Crystal  Space group  Case  Functional  Remark  Electron effective mass [electron masses]  observed
triclinic C6H14P4O4Te2  P-1  -  DFT-LDA  -  0.90  -
trigonal BePb5S4Te2  P3m1  -  r2SCAN meta-GGA  -  0.43  -
WTeO6  P-3  -  DFT (PBEsol)  -  0.51  -
Na6AsPS8  Pm  -2% uniaxial strain along [001]  r²SCAN+rVV10  doubtful  2.01  -
15R-SiC  R3m  +2.25% shear, axes [11-20] and [1-100]  r2SCAN meta-GGA  -  0.35  unstrained SiC (15R, R3m): electron mass = 1 m_e
Ba2Si3O8  P21  -1.5% biaxial strain in the (001) plane  r²SCAN+D3(BJ)-ATM  -  0.47  -
triclinic C6H4ClNO2  P1  P = 2 GPa  rVV10  -  2.84  -
monoclinic AgAuAl2O4  C2  -  rev-vdW-DF2  -  0.66  -
trigonal ordered Ga0.75Al0.25P0.25As0.75  P3m1  +2% (10-10) biaxial strain  DFT (PBEsol)  -  0.05  -
AgAs2BiSe6  -  2D slab  revTPSS  -  0.15  -
cubic perovskite SrSiO3  -  -1.5% (001) biaxial strain  TASK  -  0.37  -
rhombohedral SiCl3  R-3  +2.25% shear, axes [1-100] and [11-20]  rev-vdW-DF2  doubtful  1.47  -
monoclinic Na2SiN2  C2/m  constrained to the Na2CN2 lattice  r2SCAN meta-GGA  -  0.32  -
orthorhombic CS2  Pnma  -  rev-vdW-DF2  doubtful  1.39  -
C8H6N2O2Se4  P-1  at 1.5 GPa  r²SCAN+D3(BJ)  doubtful  0.50  -
orthorhombic KTlCdSnS4  I222  -  DFT (PBEsol)  doubtful  0.60  -
monoclinic C2H4N2Se2  P2_1/c  constrained to the C2H4N2S2 lattice  r²SCAN+D3(BJ)  -  1.09  -
cubic Tl3SbBr6  Fm-3m  -  WC  -  0.09  -
RbNiO6I  P312  -  PBEsol+U  -  2.87  -
ZrSi5Ge6  C222  -  r2SCAN meta-GGA  -  0.42  -
In3Al4P4As3  R3m  -  DFT (PBEsol)  -  0.35  -
rhombohedral BiOF  R-3m  +4.5% shear, axes [1-100] and [0001]  r²SCAN+D4  -  0.53  -
trigonal SiSb4Se7  P-3m1  -  DFT-LDA  doubtful: the gap is so narrow that the bands may be inverted  0.11  -
tetragonal MgIn2SnN4  I-42m  -  r2SCAN meta-GGA  -  0.09  -
Al3Ga3S6TeSe2  Cm  +1% biaxial strain in the (001) plane  r²SCAN+rVV10  doubtful  0.28  -
tetragonal Ba2La2O5  P4/mmm  -  TM  -  0.43  -
orthorhombic AgCuS  Cmcm  -  BLYP  -  0.43  -
tetragonal CaSnTi2O6  P4mm  -  optB88-vdW  -  0.83  -
orthorhombic La3TiO4Cl5  Pnma  -  r2SCAN meta-GGA  -  2.40  -
monoclinic TeSO4  C2/c  -  DFT-LDA  doubtful  2.19  -
orthorhombic ordered In0.6Al0.4P0.4As0.6  Imm2  -  EV93  -  0.10  -
orthorhombic ordered MgSb0.5P1.5  Cmc2_1  -  HSE06 hybrid DFT  -  0.40  -